Computed values

- orthorhombic La2Au3Ge (Pmm2, #25): r2SCAN EFG tensor eigenvalue V_zz for Ge 3.84 ×10²¹ V/m², Ge-site field-gradient asymmetry parameter 0.61, magnitude of e²qQ/h at the Ge site 18.2 MHz, highest-frequency Ge NQR line 2.94 MHz
- Cu2ZrIn (P63/mmc): r2SCAN volume-normalised absorption cross-section of a small spherical particle in water over 400–700 nm 12 μm²/μm³, volume-normalised absorption cross-section of a small spherical particle in water over 700–1350 nm 4.6 μm²/μm³
- triclinic C12H12Cu2N2O10 (P-1, #2): r2SCAN+rVV10 nearest-neighbour bond length d(H–O) 0.97 Å, nearest-neighbour bond length d(H–C) 1.08 Å, nearest-neighbour bond length d(C–O) 1.24 Å, nearest-neighbour bond length d(N–C) 1.34 Å, nearest-neighbour bond length d(Cu–O) 1.86 Å
- monoclinic Na3US4 (P2/c, #13): r2SCAN cell volume per atom 22.8 Å³/atom